Computed values

Q: What does HSE06 give for Al4CO4 (space group Cmc21) (+2% biaxial strain in the (001) plane, other dimensions held)?
A: The mean distance to the closest neighbouring atom is 1.820 Å, the min. C–1NN distance is 1.927 Å and the d_max from C to its first coordination shell is 1.981 Å.

Q: What does r2SCAN give for BeAg2SnSe4 (space group I-42m) (+2% biaxial strain in the (001) plane, other dimensions held)?
A: The mean distance to the closest neighbouring atom is 2.434 Å, the min. Sn–1NN distance is 2.601 Å and the d_max from Sn to its first coordination shell is 2.601 Å.

Q: What does r2SCAN+rVV10 give for TiRuBr6 (space group P-31m) (+1% biaxial strain in the (0001) plane, other dimensions held)?
A: The mean distance to the closest neighbouring atom is 2.518 Å, the min. Ru–1NN distance is 2.518 Å and the d_max from Ru to its first coordination shell is 2.518 Å.

Q: What does r2SCAN give for AlB2As3 (space group P63mc) (on the lattice of AlB2P3)?
A: The mean distance to the closest neighbouring atom is 2.051 Å and the mean first-shell distance ⟨R⟩ for the As site is 2.041 Å.

Q: What does r2SCAN+D3(BJ) give for TiNbSnS6 (space group P-31c) (on the lattice of HfNbSnS6)?
A: The mean distance to the closest neighbouring atom is 2.482 Å and the average distance from the Ti site to its 6 nearest neighbors is 2.465 Å.

Q: What does r2SCAN+rVV10 give for SnReS4 (space group C2/m) (on the lattice of SnReSe4)?
A: The mean distance to the closest neighbouring atom is 2.483 Å and the average distance from the S site to its 3 nearest neighbors is 2.548 Å.

Task: estimate the r2SCAN result for TiAgGa (space group P63/mmc) (+1.5% biaxial strain in the (0001) plane, other dimensions held).
Answer: mean distance to the closest neighbouring atom 2.691 Å, min. Ag–1NN distance 2.593 Å and d_max from Ag to its first coordination shell 2.967 Å

Task: estimate the r2SCAN result for BaSc2Te4O12 (space group P-1) (-3.6% uniaxial strain along [100], other dimensions held).
Answer: mean distance to the closest neighbouring atom 1.925 Å, min. Sc–1NN distance 2.062 Å and d_max from Sc to its first coordination shell 2.183 Å

Task: estimate the r2SCAN result for In2S2Te (space group Immm) (on the lattice of Sc2S2Te).
Answer: mean distance to the closest neighbouring atom 2.638 Å and average distance from the In site to its 6 nearest neighbors 2.689 Å

Q: What does r2SCAN give for Mg3Pb5S8 (space group R3m) (on the lattice of Mg3Cd5S8)?
A: The mean distance to the closest neighbouring atom is 2.466 Å and the average distance from the Pb site to its 4 nearest neighbors is 2.660 Å.

Q: What does r2SCAN give for TaNb6WC4 (space group P3m1) (+1% biaxial strain in the (0001) plane, other dimensions held)?
A: The mean distance to the closest neighbouring atom is 2.193 Å, the min. W–1NN distance is 2.145 Å and the d_max from W to its first coordination shell is 2.145 Å.

Task: estimate the r2SCAN result for CsTaBr3 (space group P63/mmc) (on the lattice of CsTaCl3).
Answer: mean distance to the closest neighbouring atom 2.821 Å and average distance from the Br site to its 2 nearest neighbors 2.687 Å

Q: What does PBEsol give for CuAlF6 (space group P-3) (-2.4% biaxial strain in the (0001) plane, other dimensions held) (remark: doubtful)?
A: The mean distance to the closest neighbouring atom is 1.843 Å, the min. Cu–1NN distance is 1.885 Å and the d_max from Cu to its first coordination shell is 1.902 Å.

Task: estimate the r2SCAN result for Cd5OSe4 (space group I-4m2) (on the lattice of Cd5OS4).
Answer: mean distance to the closest neighbouring atom 2.450 Å and average distance from the Se site to its 4 nearest neighbors 2.563 Å

Task: estimate the PBEsol result for CsInI3 (space group R-3) (+1.5% biaxial strain in the (0001) plane, other dimensions held).
Answer: mean distance to the closest neighbouring atom 3.239 Å, min. Cs–1NN distance 4.116 Å and d_max from Cs to its first coordination shell 4.535 Å

Q: What does PBEsol give for Sn3Cd4S3Se4 (space group R3m) (on the lattice of Sn3Ge4S3Se4)?
A: The mean distance to the closest neighbouring atom is 2.802 Å and the average distance from the Cd site to its 6 nearest neighbors is 2.772 Å.

Q: What does r2SCAN give for Au5ScS4 (space group P-1) (on the lattice of Au5AsS4)?
A: The mean distance to the closest neighbouring atom is 2.344 Å and the average distance from the Sc site to its 6 nearest neighbors is 2.609 Å.

Q: What does PBEsol give for Sn3Se4 (space group Pbam) (on the lattice of Pb3Se4)?
A: The mean distance to the closest neighbouring atom is 2.738 Å and the mean first-shell distance ⟨R⟩ for the Sn site is 2.997 Å.

Task: estimate the r2SCAN result for BaSbAs (space group P21/m) (+1% uniaxial strain along [001], other dimensions held).
Answer: mean distance to the closest neighbouring atom 2.961 Å, min. Sb–1NN distance 2.905 Å and d_max from Sb to its first coordination shell 2.905 Å

Q: What does HSE06 give for orthorhombic ZnSiN2 (+1.5% shear strain between [001] and [100])?
A: The mean distance to the closest neighbouring atom is 1.812 Å, the min. Si–1NN distance is 1.731 Å and the d_max from Si to its first coordination shell is 1.750 Å.

Q: What does r2SCAN give for HfTiGe (space group P-62m) (+2% uniaxial strain along [11-20], other dimensions held)?
A: The mean distance to the closest neighbouring atom is 2.686 Å, the min. Ti–1NN distance is 2.562 Å and the d_max from Ti to its first coordination shell is 2.734 Å.

Task: estimate the PBEsol result for Fe9Al2Pt (space group P-3m1) (on the lattice of Fe9Al2In).
Answer: mean distance to the closest neighbouring atom 2.566 Å and average distance from the Pt site to its 12 nearest neighbors 2.597 Å

Task: estimate the r2SCAN result for CoCuAl (space group I4mm) (+1.5% uniaxial strain along [100], other dimensions held).
Answer: mean distance to the closest neighbouring atom 2.444 Å, min. Cu–1NN distance 2.497 Å and d_max from Cu to its first coordination shell 2.882 Å

Task: estimate the r2SCAN+D3(BJ) result for ordered CuSbSe0.75S0.25Te (space group Pm) (-3% biaxial strain in the (001) plane, other dimensions held).
Answer: mean distance to the closest neighbouring atom 2.637 Å, min. Te–1NN distance 2.573 Å and d_max from Te to its first coordination shell 2.595 Å

Q: What does HSE06 give for Zn4MnSe4Te (space group I-4) (on the lattice of Cd4MnSe4Te)?
A: The mean distance to the closest neighbouring atom is 2.636 Å and the average distance from the Zn site to its 4 nearest neighbors is 2.666 Å.

Q: What does r2SCAN give for ordered Ba0.5Sr0.5InP (space group P-3m1) (on the lattice of BaSrAg2P2)?
A: The mean distance to the closest neighbouring atom is 2.843 Å and the average distance from the In site to its 3 nearest neighbors is 2.718 Å.

Q: What does r2SCAN give for Fe7Mn3 (space group P3m1) (+6.75% shear strain between [0001] and [11-20])?
A: The mean distance to the closest neighbouring atom is 2.332 Å, the min. Mn–1NN distance is 2.337 Å and the d_max from Mn to its first coordination shell is 2.639 Å.

Q: What does r2SCAN give for WO3 (space group R-3c) (on the lattice of IrO3)?
A: The mean distance to the closest neighbouring atom is 1.886 Å and the average distance from the W site to its 6 nearest neighbors is 1.886 Å.

Q: What does r2SCAN give for Ta3Ru2 (space group R-3m) (on the lattice of Mo3Ru2)?
A: The mean distance to the closest neighbouring atom is 2.683 Å and the average distance from the Ta site to its 12 nearest neighbors is 2.811 Å.

Task: estimate the PBEsol result for NpNi2Si2 (space group I4/mmm) (+2.25% biaxial strain in the (110) plane, other dimensions held).
Answer: mean distance to the closest neighbouring atom 2.450 Å and d_max from Si to its first coordination shell 2.446 Å

Task: estimate the HSE06+D3 result for CH4N2Se (space group P-421m) (+3% biaxial strain in the (001) plane, other dimensions held).
Answer: mean distance to the closest neighbouring atom 1.159 Å, min. Se–1NN distance 1.861 Å and d_max from Se to its first coordination shell 1.861 Å

Task: estimate the r2SCAN result for Ni3Au2Zn3 (space group P-4m2) (+1.5% uniaxial strain along [001], other dimensions held).
Answer: mean distance to the closest neighbouring atom 2.637 Å, min. Au–1NN distance 2.629 Å and d_max from Au to its first coordination shell 2.726 Å